Computed values

LiAlCl4 (space group P21/c); r²SCAN+rVV10; density: 2.09 g/cm³; cohesive energy: 3.73 eV/atom
BiMoBO6 (space group P21, #4); r²SCAN+rVV10; density: 6.03 g/cm³; energy above competing phases: 38 meV/atom; cohesive energy: 5.61 eV/atom
potassium nonachloroditungstate(III) (K3W2Cl9) (space group R3, #146); DFT (r2SCAN); density: 3.64 g/cm³; energy above competing phases: 29 meV/atom; cohesive energy: 3.70 eV/atom
RhPd8Al (space group Cmmm, #65); DFT-PBE; density: 10.86 g/cm³; energy above competing phases: 39 meV/atom; cohesive energy: 4.12 eV/atom; states at Fermi level: 1.36 per eV per atom